{"compound": "EuPd2Bi2", "space_group": "P4/nmm", "method": "r2SCAN", "net magnetization [Bohr magnetons per atom]": 0.00}
{"compound": "Tl6Sm7Si2", "space_group": "Cmmm, orthorhombic", "method": "r2SCAN", "remark": "4f moments left out", "net magnetization [Bohr magnetons per atom]": 0.00}
{"compound": "Pd2Gd3N3", "space_group": "I4/mmm, tetragonal", "method": "PBE", "net magnetization [Bohr magnetons per atom]": 2.62}
{"compound": "V2CrO4", "space_group": "P4_122, tetragonal", "method": "r²SCAN+U", "net magnetization [Bohr magnetons per atom]": 0.00}